{"formula": "sillimanite (Al₂SiO₅)", "xc": "GGA-PBEsol", "energy of formation [eV/atom]": -3.0, "observed": "formation enthalpy -2587.8 kJ/mol (sillimanite, 298 K)"}